First-principles data

| Crystal | Symmetry | Method | Enthalpy of formation [eV/atom] |
|---|---|---|---|
| Ra2NH | P-3m1 | r2SCAN+rVV10 | -0.55 |